Calculated properties

When CdZn₂S₃ [P3m1] (pressure: 1.5 GPa) is calculated with PBEsol+D3(BJ) (remark: without LO-TO splitting), the ω_max(Γ) is 367 cm-1.